Computed values

| Compound | Symmetry | Case | Method | Remark | Result | measured |
|---|---|---|---|---|---|---|
| zinc cobalt bromide (ZnCoBr4) | - | ultrathin sheet | HSE06 | - | computed Eg 3.09 eV | - |
| Hf2TiN3 | I4/mmm | (110) surface, 4.5 Å film | PBE | - | electronic DOS in a window of about ±0.2 eV centered on the Fermi energy 0.499 states/eV per atom | - |
| trigonal SiGe | P3m1, No. 156 | - | PBEsol0 | - | computed direct gap Eg,dir 1.953 eV | - |
| Ti3CN2 | P-3m1 | Hf substituting for Ti (next to 3 C and 3 N), 1 in 12 | PBEsol | - | substitution energy E_sub 0.22 eV | - |
| Sn2SSe3 | Pm | - | PBE+D3 | - | computed largest gap near EF 0.549 eV; computed energy gap between occupied and unoccupied states 0.549 eV | - |
| FeNiAl2 | Fm-3m | - | PBEsol | - | electronic DOS in a window of about ±0.4 eV centered on the Fermi energy 0.564 states/eV per atom; maximum spin magnetic moment on a single atom 0.011 μB | - |
| RhCoAl2 | P4/mmm | Pd substituting for Rh, 25% Pd | r2SCAN | - | electronic DOS in a window of about ±0.4 eV centered on the Fermi energy 0.279 states/eV per atom; spin polarisation of the electronic states near the Fermi level 41.18 %; net μ_spin per cell 2.243 μB; maximum spin magnetic moment on a single atom 0.783 μB | - |
| Be3Cu | C2/m | neutral Be vacancy (site 1 of 3), 24-atom cell | PBEsol | - | electronic DOS in a window of about ±0.4 eV centered on the Fermi energy 0.165 states/eV per atom | - |
| monoclinic strontium calcium oxide (SrCa3O4) | C2/m, No. 12 | (010)-oriented surface, 3.4 Å film | rigid-ion Morse (force field) | - | γ_surf 1.25 J/m2 | - |
| orthorhombic PtGe2 (platinum digermanide) | Pnnm, No. 58 | (010)-oriented surface, 9.3 Å film | SevenNet-0 (machine-learned potential) | - | γ_surf 0.79 J/m2 | - |
| tetragonal Li4PH(001) | I4_1/a, No. 88 | 15.1 Å film | PET-OMat-S+D3(BJ) (machine-learned potential) | - | γ_surf 0.95 J/m2 | - |
| trigonal In2AsSb(11-20) | P3m1, No. 156 | 6.7 Å film | PBEsol | - | mean NN distance 2.669 angstrom; distance between the top and bottom atomic planes of the slab 5.154 angstrom; minimum nearest-neighbour distance 2.601 angstrom | - |
| monoclinic Mo2S3Se | Pm, No. 6 | ultrathin sheet, 2 layers | HSE06@PBE | - | computed direct gap Eg,dir 2.024 eV | - |
| WMoTe3Se | - | sheet | PBEsol | doubtful | workfunction 4.72 eV | - |
| Sn5Si9 | Cm | - | LDA | - | electronic DOS in a window of about ±0.4 eV centered on the Fermi energy 0.067 states/eV per atom | - |
| MnS (manganese(II) sulfide) | - | (001)-oriented film, about 12 Å thick, with Cd for the outermost Mn | PBEsol | - | workfunction 3.13 eV | - |
| monoclinic Ta3Ge2Si4(001) | C2, No. 5 | 6.7 Å film | PBE | - | γ_surf 1.98 J/m2 | - |
| InGaTe2 | R-3m | Sn substituting for Ga, 1 in 7 | r2SCAN | - | substitution energy E_sub 0.07 eV | - |
| monoclinic Li2SiGeTa2O10 | C2, No. 5 | - | PBEsol | - | LiGeTaO5–LiSiTaO5 mixing energy (C2/c endmembers as reference) 2.732 meV/atom | - |
| Al2PAs | R3m | (11-20) surface, 9.9 Å film | LDA | - | E_vac − E_CBM 4.89 eV | - |
| tetragonal intermetallic RhAl3(110) | P4/mmm, No. 123 | 8.0 Å film | MACE-MPA-0 (machine-learned potential) | - | γ_surf 1.27 J/m2 | - |
| LaLu5ScAlO12 | Cm | - | PBE | - | volume per atom 13.6 A^3/atom | - |
| trigonal MoSeTe | P-3m1, No. 164 | ultrathin sheet, 1 layer | HSE06@PBE | doubtful | ionization potential 4.91 eV | - |
| orthorhombic intermetallic Pd2Ni3(001) | Immm, No. 71 | 6.8 Å film | PBE | - | net spin moment 0.59 Bohr magnetons per atom | - |
| WMo2Si6 | C222 | (001) surface, 19.7 Å film | RPBE | - | workfunction 4.27 eV | - |
| rutile titanium dioxide(100) | - | 11.5 Å film | HSEsol | - | computed direct gap Eg,dir 3.542 eV | bulk TiO2 (rutile, P42/mnm): smallest direct gap 3.2 eV |
| monoclinic HfZrO4 (HZO) | Pc, No. 7 | (010)-oriented surface, 15.7 Å film | revTPSS | - | computed Eg 3.92 eV | - |
| WMoAl10 | P312 | Sn substituting for Al (site 3 of 5), 1 in 30 | PBE | - | substitution energy E_sub 1.14 eV | - |
| trigonal gallium aluminum arsenide (GaAl2As3) | P3m1, No. 156 | (11-20)-oriented surface, 10.1 Å film | PET-OMAD-S+D3(BJ) (machine-learned potential) | - | γ_surf 1.02 J/m2 | - |
| trigonal GaInNAs | P3m1, No. 156 | point defect Va_As[0], 36-atom cell, from the pure elements | PBEsol | - | E_f 1.76 eV | - |
| orthorhombic NiPdGeSi | Pmn2_1, No. 31 | - | MACE-MPA-0 (machine-learned potential) | - | bulk modulus B 138 GPa | - |
| Al2SeS | R3m | Br substituting for S (site 1 of 2), 1 in 8 | PBE+D3(BJ) | - | substitution energy E_sub 1.17 eV | - |